First-principles data

crystal, case, method, shortest bond from adsorbate O to surface Pt [Å]
acetic acid adsorbed on clean Pt(111), "coverage 0.94 per nm², intact", rev-vdW-DF2, 2.19